CaRuO3 in Pnma, +1.6% uniaxial strain along [100]; DFT-PBEsol; longest distance from Ca to its first shell of neighbours: 2.639 Å; mean transverse strain: -0.640 %